Crystal	Case	Method	Remark	Result
clean (010) surface of orthorhombic NiSi (Pnma setting with b < a and b < c)	etch step CF4(g) → CF3 (on 1 Ni) + F (on 1 Si) (CF4 breaking its C-F bond), A = 1.13 nm² per surface cell	transition-state theory on rev-vdW-DF2//r2SCAN+rVV10	not checked against measurements; the surface is metastable, as it has a lower form	log10 of the gas-surface reaction rate per open site in s⁻¹ at 1 Torr and 25 °C, gas phase as the initial state -13.7; log10 of the gas-surface reaction rate per open site in s⁻¹ at 1 Torr and 250 °C, gas phase as the initial state -6.5; log10 of the gas-surface reaction rate per open site in s⁻¹ at 1 Torr and 600 °C, gas phase as the initial state -2.4; log10 of the surface reaction rate constant in s⁻¹ at 25 °C, from the adsorbed state -5.5
OH-terminated SiO2(101) (α-cristobalite, single silanols, 4.9 OH nm⁻²)	etch step (*O)3GeF + HF(g) → (*O)2GeF2 + *OH (HF breaking the Ge-O back bond; Ge in place of the reacting Si atom), 1.63 nm² slab model	transition-state theory on r2SCAN+rVV10	this method missed its lab check on barriers; a lower path may exist	log10 of the elementary-step rate per free surface site in s⁻¹ from the gas at p = 1 Torr and T = 250 °C -3.2; log10 of the elementary-step rate per free surface site in s⁻¹ from the gas at p = 1 Torr and T = 600 °C -1.0; log10 k (k in s⁻¹, reaction from the adsorbed state, 25 °C) -8.3; log10 k (k in s⁻¹, reaction from the adsorbed state, 250 °C) 0.5; log10 k (k in s⁻¹, reaction from the adsorbed state, 600 °C) 5.1
otherwise hydrogen-terminated Si(001) 2x1 surface with rebonded SB-type steps	reaction Si2H6(g) → Si2H5* + H* (dissociative adsorption) at the two atoms of the upper terrace's last dimer (bare Si and bare Si), lateral cell area of 4.73 nm²	transition-state theory on r2SCAN+rVV10	this method missed its lab check on barriers; a bare dimer is flat rather than buckled in some state	common logarithm of the barrier-crossing frequency per free site, in s⁻¹, from the gas at 1 Torr and 400 °C 2.8; common logarithm of the barrier-crossing frequency per free site, in s⁻¹, from the gas at 1 Torr and 600 °C 2.5; common logarithm of the barrier-crossing frequency per free site, in s⁻¹, from the gas at 1 Torr and 800 °C 2.4; common logarithm of the barrier-crossing frequency per free site, in s⁻¹, from the gas at 1 Torr and 1000 °C 2.3; log10 of the surface reaction rate constant in s⁻¹, starting from the adsorbed state, at 400 °C 10.3; log10 of the surface reaction rate constant in s⁻¹, starting from the adsorbed state, at 600 °C 10.5
H-covered Ge(001)-2×1	reaction PH3(g) + H* → PH2* + H2(g) (exchange with a surface group; the two bonds swap partners) at a surface Ge atom, 2.56 nm² cell	transition-state theory on RPBE//r2SCAN+rVV10	not checked against measurements	common logarithm of the barrier-crossing frequency per free site, in s⁻¹, from the gas at 1 Torr and 300 °C -15.7; common logarithm of the barrier-crossing frequency per free site, in s⁻¹, from the gas at 1 Torr and 400 °C -12.9; common logarithm of the barrier-crossing frequency per free site, in s⁻¹, from the gas at 1 Torr and 500 °C -10.8